Computed values

1. Bi2OS2 (P4/nmm), two-dimensional crystal, 2 layers: r2SCAN+D3(BJ) conduction band minimum below the vacuum level 4.19 eV
2. CdCl2 (R-3m), two-dimensional crystal, 5 layers: revPBE+D3(BJ) conduction band minimum below the vacuum level 4.35 eV